Computed values

crystal  symmetry  system  method  remark  magnetic moment [μB per atom]
ordered CrSe0.5Te0.5  P4mm  2D form, 3-layer-thick film  rev-vdW-DF2  doubtful  0.1
SnFe3  -  (0001)-cut slab, thickness ≈ 8 Å  PW91  -  1.7
CoTi(110)  Pm-3m  film thickness 12.5 Å  optB88-vdW  -  0.2
ScLa2FeO6  R-3  -  LDA  not the ground state  0.5
CrMnGe2(110)  Fm-3m  film thickness 8.2 Å  LDA  -  0.8
α-cobalt(10-10)  -  film thickness 13.0 Å  PW91  -  1.7
CoMnS2(10-10)  P-3m1  film thickness 11.3 Å  PBE  doubtful  0.5
VPBr  P63mc  sheet, 3 layers  PBE+D3(BJ)  -  0.1
NiO8ICl  R3  sheet, 2 layers  r2SCAN  -  0.2
Al2Cu3Co3(10-10)  R-3m  film thickness 4.7 Å  PBEsol  -  0.4
RhCuF8  Imm2  (100) surface, 9.3 Å film  r2SCAN+rVV10  -  0.3
FeNiB  Ima2  -  r2SCAN  -  0.9
Fe3CoNi2  C2/m  (010) surface, 3.6 Å film  r2SCAN  -  2.1
Ru2CaPbO6  I-42m  -  LDA  -  0.2
CaMn2Pb2  I4/mmm  (100) surface, 4.5 Å film  PBE  not the ground state  1.6
tetrataenite (FeNi)  -  (110)-oriented surface, film thickness 5.2 Å  PBEsol  -  1.7